Simulation summary

wurtzite ZnO (P63mc), N on O's site next to N on O's site, charge +1, spin 1/2, about C1 symmetry, nucleus: Zn with 2 O at 1.98 to 2.00 Å, 1 N at 2.10 Å and 1 Zn at 2.57 Å, 2.81 Å from the atom with the most spin by r²SCAN on HSE06 geometries (remark: this charge is never the stable one) => ⁶⁷Zn quadrupolar coupling constant C_Q 21.1 MHz, net spin within the atom's Voronoi cell 0.037 electrons
monoclinic InGaZnO4 (IGZO) (P2/m), Hf–vacancy complex (HfIn–VGa), Ga and Zn ordered in rows, charge -1, spin 1/2, on the In site with 6 O at a mean 2.19 Å, about C1 symmetry, nucleus: Zn with 4 O at 1.95 to 2.00 Å, 1.96 Å from the atom with the most spin, the lower in isotropic coupling's size of 2 such by HSE06 => ⁶⁷Zn quadrupolar coupling constant C_Q 11.3 MHz, asymmetry of the EFG tensor 0.87, net spin within the atom's Voronoi cell 0.007 electrons, s contribution to the site's PAW-sphere spin magnetisation -0.004 electrons, p contribution to the site's PAW-sphere spin magnetisation -0.006 electrons, integrated d spin density inside the atomic PAW sphere 0.016 electrons